First-principles data

TiSi2 (space group Fm-3m) was studied in PET-OMat-S (machine-learned potential), where its energy difference ΔE with respect to the Fddd phase equals 679.5 meV/atom.